Simulation summary

Q: What does r2SCAN+U give for CoMn3O8 (space group P63mc)?
A: The effective density of states for holes at T = 300 K is 5.7e+20 cm^-3, the energy separation to the next valence band of the same spin is 0.00 eV and the energy distance to the opposite-spin VBM is 0.59 eV.

Task: estimate the r²SCAN result for Ba5Zr2N6 (space group P-1).
Answer: Pugh ratio (K/G) 2.25, longitudinal elastic wave velocity (v_l) 4.14 km s⁻¹, shear wave velocity 2.19 km s⁻¹, Debye-averaged speed of sound 2.44 km s⁻¹, Debye temperature θ_D 260 K and minimum lattice contribution to the thermal conductivity 0.61 W/m·K

Task: estimate the r²SCAN result for Sc3Mg3IrGe2 (space group P-62m).
Answer: Ge 4p electron count per atom (filled states) 3.8 and normalized first moment of the occupied Ge 4p projected density of states about E_F -2.35 eV

Task: estimate the r²SCAN result for YNiGa (space group P-62m).
Answer: resistivity–mean free path product along the worst axis 16.9 ×10⁻¹⁶ Ω m²

Q: What does r²SCAN give for SrHf3As4 (space group P63/mmc)?
A: The mean imaginary part of the interband dielectric function from 800 to 2500 nm is 21.

Q: What does HSE06 give for NaTiSnCl6 (space group C2/c)?
A: The computed direct band gap is 2.55 eV and the computed band gap with SOC is 2.55 eV.

Q: What does r²SCAN give for La2YNi (space group Cmcm)?
A: The spontaneous magnetization is 0.045 T and the spin polarization at the Fermi level is 0.0 %.

Task: estimate the r²SCAN result for PrZr3F15 (space group R3m).
Answer: m_e* in the ab plane 20 m_0 and electron effective mass along c 22 m_0

Q: What does r²SCAN give for BaYb2O4 (space group Pnma)?
A: The effective density of states for holes at T = 300 K is 5.1e+19 cm^-3, the energy separation to the next valence band of the same spin is 0.00 eV and the energy distance to the opposite-spin VBM is 0.51 eV.

Q: What does r²SCAN give for InGa7As8 (space group F-43m)?
A: The Pugh ratio (K/G) is 1.59, the longitudinal elastic wave velocity (v_l) is 4.91 km s⁻¹, the shear wave velocity is 2.88 km s⁻¹, the Debye-averaged speed of sound is 3.19 km s⁻¹, the Debye temperature θ_D is 332 K and the minimum lattice contribution to the thermal conductivity is 0.72 W/m·K.

Task: estimate the r²SCAN result for CaTi2Pt2 (space group I4/mmm).
Answer: stiffness matrix element C11 191 GPa, stiffness matrix element C12 84.4 GPa, stiffness matrix element C13 97.0 GPa, stiffness matrix element C33 168 GPa, stiffness matrix element C44 39.3 GPa and stiffness matrix element C66 49.2 GPa

Q: What does r²SCAN give for Ag5TeO5 (space group C2/m)?
A: The Fermi-level DOS including spin-orbit effects is 0.07 per eV per atom.

Q: What does r²SCAN give for Au3InGaSn (space group P21/m)?
A: The L* is 91, the CIE a* is 0.00, the CIELAB yellow-blue coordinate b* is 2 and the C*_ab is 2.

Task: estimate the r²SCAN result for W9C4 (space group R32).
Answer: DOS at the Fermi level 0.39 per eV per atom

Task: estimate the r²SCAN result for Ti8MoSi2 (space group C2/m).
Answer: Ti 3d electron count per atom (filled states) 2.9, normalized first moment of the occupied Ti 3d projected density of states about E_F -1.40 eV, Mo 4d electron count per atom (filled states) 5.6, normalized first moment of the occupied Mo 4d projected density of states about E_F -1.85 eV, Si 3p electron count per atom (filled states) 3.3 and normalized first moment of the occupied Si 3p projected density of states about E_F -3.05 eV

Task: estimate the HSE06 result for Al2O3 (space group P21/m).
Answer: computed energy gap 5.7 eV
In the lab, Al2O3 (hR10, R-3c) shows a band gap of 8.7 eV (ceramic, >99% purity).

Q: What does r2SCAN+rVV10 give for MgIn4GeSe8 (space group R3m)?
A: The In 5s electron count per atom (filled states) is 1.0, the normalized first moment of the occupied In 5s projected density of states about E_F is -6.63 eV, the In 5p electron count per atom (filled states) is 1.6, the Ge 4s electron count per atom (filled states) is 1.9, the normalized first moment of the occupied Ge 4s projected density of states about E_F is -6.40 eV and the Ge 4p electron count per atom (filled states) is 1.9.

Q: What does r2SCAN+rVV10 give for KHgSbBr6 (space group P312)?
A: The mean Bader charge on potassium atoms is 0.85 e, the mean Bader charge on mercury atoms is 0.80 e, the mean Bader charge on antimony atoms is 1.45 e and the mean Bader charge on bromine atoms is -0.52 e.

Task: estimate the r²SCAN result for Cu2GaSe2S (space group Cc).
Answer: G 26.8 GPa, Young's modulus E 71.9 GPa, Poisson's ratio (μ) 0.34, D_calc 5.30 g/cc, modulus of hydrostatic compression 75.7 GPa and Ranganathan–Ostoja-Starzewski anisotropy index 1.0

Task: estimate the r2SCAN+U result for CoFe2F8 (space group I-42m).
Answer: maximum integrated spin magnetization within an atomic sphere 4.04 μB

Task: estimate the r²SCAN result for Ti5Mn7 (space group P-3m1).
Answer: average volume of titanium atoms by Bader partitioning 11.8 Å3 and average volume of manganese atoms by Bader partitioning 16.1 Å3

Q: What does r2SCAN+rVV10 give for La4SnTe3 (space group I4/mmm)?
A: The wavelength of the dip in reflectivity is 390 nm and the dip reflectance is 25 %.

Q: What does r²SCAN give for Hf6Ge2B (space group P-62m)?
A: The R(450 nm) is 50 %, the R(550 nm) is 57 %, the R(633 nm) is 56 % and the R(650 nm) is 55 %.

Q: What does r2SCAN+rVV10 give for C6H4Cl2CuN2S (space group P21/m)?
A: The average volume of copper atoms by Bader partitioning is 10.4 Å3, the average volume of carbon atoms by Bader partitioning is 10.4 Å3, the average volume of nitrogen atoms by Bader partitioning is 12.3 Å3, the average volume of hydrogen atoms by Bader partitioning is 5.8 Å3, the average volume of sulfur atoms by Bader partitioning is 17.6 Å3 and the average volume of chlorine atoms by Bader partitioning is 27.9 Å3.